Calculated properties

With r2SCAN+rVV10, we obtain for a C atom (bonded to H and 2 C, and to Si of the surface) of intact adsorbed hexafluoroacetylacetone (enol) on bare (0001) β-Si₃N₄ (at a coverage of 0.67/nm²) (remark: the surface is metastable, as it has a lower form; at best metastable, as a reacted form is lower) a C–H bond length of 1.09 Å, a C-C bond length (min) of 1.56 Å, a largest bonded C–C distance of 1.57 Å, an interatomic distance of the C-Si bond (adsorbate to substrate) of 1.89 Å and a height above the topmost non-hydrogen atom of the adsorbate-free surface of 1.1 Å.